When a Ge dangling bond back-bonded to three Ge atoms near the HfO₂/Ge(001) interface (0.7 Å into the Ge from interface 2, the lower (001) face of Ge against HfO2, total charge 0, reaction: Ge-H + HF → Ge-F + H2) is calculated with RPBE (remark: one path at one site in one model; an end point may not be fully relaxed; more than one step, with one saddle converged; HSE06 and r2SCAN have different tops; not checked against measurements), the energy of the transition state relative to the neutral passivated site alone and HF in the gas is 1.26 eV.